At the r²SCAN level, IrLa₇Pt₄ (space group Cm, no. 8) shows a 5d-projected electron count per La site in the occupied bands of 2.0, a band center ε_5d − EF of occupied La states of -2.43 eV, a 4f-projected electron count per La site in the occupied bands of 0.2, a band center ε_4f − EF of occupied La states of -2.50 eV, a 5d-projected electron count per Ir site in the occupied bands of 8.0 and a band center ε_5d − EF of occupied Ir states of -2.73 eV. According to r²SCAN, IrLiY₂ (space group Fm3̄m, no. 225) has a theoretical E_gap with SO coupling of 0.00 eV.